Simulation summary

Task: estimate the PET-MAD-S 1.6 (machine-learned potential) result for ordered In0.5Al0.5As0.25P0.25Sb0.5 [No. 25] (-4.5% axial strain in the [100] direction).
Answer: volume 27.4 Å3/atom

Task: estimate the LDA result for Sr3Hf2SnO9 [No. 164].
Answer: calculated minimum vertical band gap 4.494 eV